Rh<sub>2</sub>Pd in P-3m1, trigonal, (0001) surface, d<sub>slab</sub> = 6.6 Å by WC (remark: doubtful: it includes the strain energy of another functional's geometry) -> E<sub>surf</sub> 2.61 J/m^2
Y<sub>3</sub>Pt in Pnma, orthorhombic, (001) surface, d<sub>slab</sub> = 16.1 Å by PBEsol -> E<sub>surf</sub> 1.28 J/m^2
Cs2UO4 in I4/mmm, (100) surface, 4.4 Å film by r2SCAN+D3(BJ)-ATM -> E<sub>surf</sub> 0.56 J/m^2
Ge5Si3C2 in Imm2, (100) surface, 5.4 Å film by LDA (remark: doubtful: the cells may differ in a second way, such as a distortion that only some of them made, so their differences needn't come from the stated change) -> E<sub>surf</sub> 1.27 J/m^2
AgTl<sub>2</sub>CrCl<sub>6</sub> in C2/m, monoclinic, (010) surface, d<sub>slab</sub> = 13.8 Å by r²SCAN (remark: doubtful: it includes the strain energy of another functional's geometry) -> E<sub>surf</sub> 0.24 J/m^2
CrIr in P4/mmm, tetragonal, (110) surface, d<sub>slab</sub> = 16.8 Å by r²SCAN (remark: doubtful: it includes the strain energy of another functional's geometry) -> E<sub>surf</sub> 2.58 J/m^2
Y<sub>2</sub>SnC in R-3m, rhombohedral, (11-20) surface, d<sub>slab</sub> = 5.4 Å by LDA (remark: doubtful: it includes the strain energy of another functional's geometry) -> E<sub>surf</sub> 1.51 J/m^2
PdNi3 in R-3m, (11-20) surface, 5.1 Å film by MEAM (force field) -> E<sub>surf</sub> 1.78 J/m^2
Sr<sub>8</sub>RhAu<sub>2</sub> in C2/m, monoclinic, (110) surface, d<sub>slab</sub> = 7.6 Å by BEEF-vdW -> E<sub>surf</sub> 0.43 J/m^2
Fe<sub>7</sub>Co in I4/mmm, tetragonal, (100) surface, d<sub>slab</sub> = 4.0 Å by PBEsol -> E<sub>surf</sub> 2.82 J/m^2
CaBiO<sub>2</sub>Cl in P2<sub>1</sub>/m, monoclinic, (010) surface, d<sub>slab</sub> = 4.1 Å by PBEsol -> E<sub>surf</sub> 0.50 J/m^2
LaSc<sub>2</sub>Ni in P4/mmm, tetragonal, (110) surface, d<sub>slab</sub> = 6.9 Å by SevenNet-l3i5 (machine-learned potential) -> E<sub>surf</sub> 0.60 J/m^2
Na2HOBr in P21/m, (010) surface, 5.6 Å film by HISS+SOC (remark: doubtful: it includes the strain energy of another functional's geometry) -> E<sub>surf</sub> 0.35 J/m^2
TiNbVIr in F-43m, cubic, (110) surface, d<sub>slab</sub> = 8.7 Å by HSE12s (remark: doubtful: it includes the strain energy of another functional's geometry) -> E<sub>surf</sub> 2.63 J/m^2
Mg<sub>4</sub>PtSi<sub>2</sub> in R-3m, rhombohedral, (11-20) surface, d<sub>slab</sub> = 8.8 Å by r²SCAN -> E<sub>surf</sub> 0.97 J/m^2
Ca5Mg4Al in P4/mmm, (110) surface, 8.2 Å film by PBEsol -> E<sub>surf</sub> 0.69 J/m^2